[SevenNet-l3i5 (machine-learned potential)] IrNi3Si8 (P4/mmm) (remark: doubtful: it relaxed to a cell whose proportions differ from the given one's by over 8%): bulk elastic modulus = 165 GPa
[GFN1-xTB (tight binding)] trigonal ordered WS1.5Se0.5 (P3m1, #156), at 4.5 GPa: mean atomic volume = 16.4 A^3/atom
[rev-vdW-DF2] orthorhombic MoO3 (Cmcm, #63), +3% biaxial strain in the (010) plane, other dimensions held: mean NN distance = 1.824 Å, shortest Mo nearest-neighbour distance = 1.678 Å, longest Mo bond length in the first coordination shell = 1.678 Å
[revTPSS] Hg5Zn3S4Se4 (Cm) (remark: doubtful: it includes the strain energy of another functional's geometry): heat of formation = -0.29 eV atom⁻¹
[LAK] rhombohedral FePtPdNi (R3m, #160), +2% biaxial strain in the (10-10) plane: average DOS within approximately ±0.2 eV of the Fermi level = 0.798 states/eV per atom, avg. Fermi velocity vF = 4.010 10⁵ m/s, near-EF spin polarization = -62.10 %, maximum local spin moment = 3.200 Bohr magnetons
[LDA (VWN)] monoclinic ordered Hf0.25Ti0.75N (C2/m, #12): average DOS within approximately ±0.2 eV of the Fermi level = 0.415 states/eV per atom
[r²SCAN+D4] orthorhombic Ga2BP3 (Imm2, #44): static k value = 10.9
[PET-OMat-S+D3(BJ) (machine-learned potential)] AlB5N6 (Amm2): mean atomic volume = 9.4 A^3/atom
[r²SCAN] tetragonal ScBa2TaO6 (P4/mmm, #123), P4/mmm order with 67% unlike pairs: mass per unit volume = 7.037 g/cm³, mean NN distance = 2.188 Å, lattice parameter a = 5.854 Å, cell parameter along the c axis = 4.108 Å
[r²SCAN] cubic VCo2Ge (Fm-3m, #225), at 12 GPa: average DOS within approximately ±0.2 eV of the Fermi level = 0.668 states/eV per atom, avg. Fermi velocity vF = 2.273 10⁵ m/s, near-EF spin polarization = 99.96 %, maximum local spin moment = 1.140 Bohr magnetons
[PBE] monoclinic NiSnV2O8 (C2/m, #12): heat of formation = -1.91 eV atom⁻¹
[PBE] Ba2ZrSnO6 (Fm-3m), at 5 GPa: average high-frequency dielectric constant = 4.646, directionally averaged long-wavelength refractive index = 2.155, Δn (ne − no) = 0.000
[PBEsol] orthorhombic Fe3CoNi8 (Pmmm, #47), -3.6% biaxial strain in the (001) plane: total magnetic moment per atom = 1.25 Bohr magnetons per atom
[PBEsol] GaBPSb (R3m): mean atomic volume = 17.8 A^3/atom
[WC] tetragonal AgAl3 (P4/mmm, #123): average DOS within approximately ±0.2 eV of the Fermi level = 0.321 states/eV per atom
[PET-OMat-S (machine-learned potential)] trigonal LiTi3S6 (P-3m1, #164) (remark: doubtful: it includes the strain energy of another functional's geometry): heat of formation = -1.34 eV atom⁻¹